Calculated properties

With PET-OMat-S (machine-learned potential), we obtain for trigonal InGa₂Sb₂As (P3m1, trigonal) a formation energy per atom of -0.1 eV per atom.

Calculations on orthorhombic LaHfNO₂ (Pmma, orthorhombic) with SevenNet-l3i5 (machine-learned potential) yield an average volume per atom of 14 Å³ per atom.

Calculations on trigonal TiNb₂MoN₄ (P3m1, trigonal) with rSCAN yield an average DOS within approximately ±0.2 eV of the Fermi level of 0.363 states/eV per atom.

Calculations on rhombohedral LaScB₂Te₆ (R3̄, rhombohedral) with DFT (r2SCAN) yield a formation energy per atom of -0.5 eV per atom.

Calculations on trigonal HfZrS₂Se₂ (P3m1, trigonal) (-1.2% (0001) biaxial strain) with LDA+SOC yield an average volume per atom of 22 Å³ per atom.

Calculations on CoCuAl (F-43m) (+0.5% biaxial strain in the (111) plane) with PW91 yield a calculated bandgap energy of 0.0 eV.

With SevenNet-0 (machine-learned potential), we obtain for monoclinic GaPN₂O (Cm, monoclinic) (-1.5% (001) biaxial strain) an E_strained − E_unstrained of 5.489 meV atom⁻¹ and an average in-plane stress (σ_xx + σ_yy)/2 (tensile > 0) of -4.870 GPa.

Calculations on AgAuS (Fddd) (-1.2% biaxial strain in the (001) plane) with DFT (PBEsol) yield an average volume per atom of 20 Å³ per atom.

Calculations on monoclinic Sn₂Ge₃SiN₈ (C2, monoclinic) (+1.2% (001) biaxial strain) with PBE0@PBE yield a calculated min. direct gap of 3.004 eV.

Calculations on monoclinic Ge₂InSbTe₅ (Cm, monoclinic) with DFT (PBE) (remark: doubtful: it includes the strain energy of another functional's geometry) yield a formation energy per atom of -0.1 eV per atom.

With PET-OMat-S (machine-learned potential), we obtain for rhombohedral In₄GaSb₂As₃ (R3m, rhombohedral) a polycrystalline shear modulus in the Voigt-Reuss-Hill approximation of 23.23 GPa, a Young's modulus (Voigt–Reuss–Hill average) of 59.24 GPa, a C11 of 78.40 GPa, a C12 of 29.24 GPa, a C13 of 23.07 GPa and a C33 of 87.34 GPa.

Calculations on anatase titania (I4₁/amd, tetragonal) (-1.5% (001) biaxial strain) with GFN1-xTB (tight binding) yield a calculated min. direct gap of 1.817 eV. In the lab, unstrained TiO2 (anatase, I41/amd) shows a smallest direct gap of 3.5 eV.